wurtzite Al0.67Sc0.33N(0001) film sandwiched between Ti-terminated TiN(111) electrodes under short-circuit conditions, 8 ML (cation planes), minority cation in zigzag chains, rocksalt TiN strained in-plane to the film, sharp interfaces, single domain, interfacial metal layer of the top electrode replaced by W, P pointing toward the top interface by r²SCAN+rVV10 (remark: not checked against measurements) → avg. out-of-plane polar cation–anion offset (bulk) 0.50 angstrom
Zr(0001)/w-ZnO(0001)/Zr(0001) junction in short circuit, film 8 cation planes thick, hcp Zr electrodes strained to fit it, single polarization domain by r²SCAN+rVV10 (remark: not checked against measurements) → avg. out-of-plane polar cation–anion offset (bulk) 0.63 angstrom